Calculated properties

* CdHg2Te3 in Cc: r2SCAN+rVV10 Pugh's ratio B/G 3.23, longitudinal wave velocity 2.91 km/s, shear sound velocity 1.36 km/s, Debye velocity 1.53 km/s, Debye temperature (ΘD) 140 K, lower limit of lattice thermal conductivity 0.29 W/m·K
* Tl2B2Se7 in C2/c: r2SCAN+rVV10 stiffness matrix element C44 12.6 GPa, stiffness matrix element C55 19.3 GPa, stiffness matrix element C66 4.6 GPa, stiffness matrix element C15 16.7 GPa, stiffness matrix element C25 0.9 GPa, stiffness matrix element C35 8.4 GPa
* MgNi2O4 in Cm: HSE06 hybrid DFT computed E_gap 1.20 eV
* Al4GePd3Sr2 in P-4m2: r2SCAN meta-GGA Bader partial charge averaged over Sr sites 1.37 e, Bader partial charge averaged over Pd sites -2.22 e, Bader partial charge averaged over Al sites 1.36 e, Bader partial charge averaged over Ge sites -1.51 e
* Ba(OH)2·3H2O in Pnma: r2SCAN+rVV10 computed E_gap 5.48 eV
* Ba3CeFe2O8 in P-3m1: r2SCAN+U AFM–PM transition temperature TN 12 K, magnetic ordering temperature in the mean-field approximation 19 K, Weiss temperature θW 9.8 K, magnon bandwidth 4.0 meV, largest spin-wave velocity 0.73 km/s, lowest magnon velocity 0.35 km/s
* O12V5 in P1: HSE06 hybrid DFT computed smallest valence-to-conduction band separation at the same k-point 2.30 eV
* AgAl2Br8Rb in P-3: r2SCAN+rVV10 shifted to the HSE06 gap direct-transition absorption onset at α = 1 × 10⁴ cm⁻¹ 5.27 eV, computed optical absorption onset relative to Eg 0.82 eV, direct-transition absorption onset at α = 10 × 10⁴ cm⁻¹ 5.93 eV, direct absorption coefficient at 589 nm 0.00 per μm, theoretical maximum power conversion efficiency of a 0.5 μm thick solar cell from direct absorption 0.0 %
* Ir2TaZn in I4/mmm: r2SCAN meta-GGA maximum ρλ over the transport axes 42.7 ×10⁻¹⁶ Ω m²
* AlCrMoO6 in P42nm: r2SCAN+U hole effective mass mh* in the (001) plane 1.7 mₑ, mh* (∥ c) 35 mₑ
* Ag2AuF6Zn in P-1: r2SCAN meta-GGA effective mass of holes at 18° to the bc-plane normal 4.1 mₑ, hole effective mass along a direction 12° from [111] 7.8 mₑ, effective hole mass at 15 degrees from the direction perpendicular to the a–c plane 16 mₑ
* Ga3Nb2Ru in P63/mmc: r2SCAN meta-GGA atomic volume 15.2 Å³ per atom
* AmClMnO6Se2 in P-1: r2SCAN+U atomic volume 16.2 Å³ per atom
* GeAsS in Pnna: r2SCAN+rVV10 mean Bader atomic volume of germanium 16.1 Å^3, mean Bader atomic volume of arsenic 26.1 Å^3, mean Bader atomic volume of sulfur 30.3 Å^3
* AuMoPd6 in P4/mmm: r2SCAN meta-GGA Drude plasma energy ħΩ_p 3.37 eV, RMS Fermi velocity 3.90 ×10⁵ m/s, ρ0λ product 19.1 ×10⁻¹⁶ Ω m², ωp,min 1.97 eV, ωp,max 3.89 eV, electrical resistivity times electron mean free path (ρ·λ) for transport along the best axis 14.2 ×10⁻¹⁶ Ω m²
* MgPd5Si2 in Immm: r2SCAN meta-GGA Drude plasma energy ħΩ_p 4.19 eV, RMS Fermi velocity 5.87 ×10⁵ m/s, ρ0λ product 18.5 ×10⁻¹⁶ Ω m², ωp,min 3.51 eV, ωp,max 5.29 eV, electrical resistivity times electron mean free path (ρ·λ) for transport along the best axis 13.6 ×10⁻¹⁶ Ω m²
* IrLiRuSi in F-43m: r2SCAN meta-GGA E_form -0.55 eV/atom
* GeRu4V3 in R-3m: r2SCAN meta-GGA mean Bader atomic volume of vanadium 9.2 Å^3, mean Bader atomic volume of ruthenium 16.7 Å^3, mean Bader atomic volume of germanium 12.5 Å^3
* C9H10O2 in P21: r2SCAN+rVV10 closest H–O contact distance 1.01 Å, closest C–H contact distance 1.08 Å, closest C–O contact distance 1.23 Å, smallest carbon–carbon separation d_min 1.39 Å
* AlMn4Zr5 in Pmmm: r2SCAN meta-GGA bulk modulus B0 90 GPa
* Ni5Rh2V2 in P-1: r2SCAN meta-GGA zz component of the V electric-field-gradient tensor in its principal axis system 2.02 ×10²¹ V/m², V quadrupolar asymmetry parameter ηQ 0.33, magnitude of the V quadrupole coupling constant 2.54 MHz, highest V NQR frequency 0.539 MHz, zz component of the Rh electric-field-gradient tensor in its principal axis system 3.35 ×10²¹ V/m², Rh quadrupolar asymmetry parameter ηQ 0.89
* ThMg2 in Fd-3m: r2SCAN meta-GGA computed band gap including spin-orbit coupling 0.00 eV
* Y2ScS3 in P-3m1: r2SCAN meta-GGA fraction of daylight transmitted by a 10-nm-thick film 78 %, bandwidth of hyperbolic dispersion 0.00 eV, absorptive part ε2 of the interband dielectric function averaged from 800 to 2500 nm 4.1
* Lu4B3C4 in P-1: r2SCAN meta-GGA Fermi-level DOS projected onto Lu 5d orbitals (per eV per Lu atom) 0.21, Fermi-level DOS projected onto Lu 4f orbitals (per eV per Lu atom) 0.006, Fermi-level DOS projected onto B 2p orbitals (per eV per B atom) 0.11, Fermi-level DOS projected onto C 2p orbitals (per eV per C atom) 0.13
* YPd7Te2 in I4/mmm: r2SCAN meta-GGA color coordinate L* 78, a* value -3, CIE 1976 b* coordinate 5, C* 5
* KNaCmTaO5 in P4/nmm: r2SCAN meta-GGA total magnetic moment 0.00 μB per formula unit
* LaPtAg2 in Cmcm: r2SCAN meta-GGA optical reflectivity R at 450 nm 46 %, optical reflectivity R at 550 nm 51 %, optical reflectivity R at 633 nm 55 %, optical reflectivity R at 650 nm 55 %
* AuSnY2 in Amm2: r2SCAN meta-GGA N(EF) with SOC 0.36 per eV per atom
* C6F4I2 in P21/c: r2SCAN+rVV10 Bader partial charge averaged over C sites 0.37 e, Bader partial charge averaged over I sites 0.26 e, Bader partial charge averaged over F sites -0.68 e
* CsAgSnBr6 in P312: r2SCAN+rVV10 atomic volume 38.5 Å³ per atom
* Ti3Pt3Al2 in P63/mcm: r2SCAN meta-GGA unscreened plasma energy of the conduction electrons 2.71 eV, lowest-energy plasmon 16.62 eV, LSPR quality factor −ε′/ε″ (λ = 633 nm) 0.05, solar absorptance αs (opaque) 41 %, fraction of daylight transmitted by a 10-nm-thick film 20 %, bandwidth of hyperbolic dispersion 0.00 eV
* CuNi6Zn in P-6m2: r2SCAN meta-GGA maximum ρλ over the transport axes 9.12 ×10⁻¹⁶ Ω m², charge-current spin polarization Pj 54 %